First-principles data

Al2Ti7HfN6 (space group P3m1), N-site B (BN) (site 1 of 6), 5.56% B doping; DFT (r2SCAN); calculated gap between filled and empty levels 0.000 eV
Hg5O4Br2 (space group Ibam); vdW-DF-cx; calculated gap between filled and empty levels 0.061 eV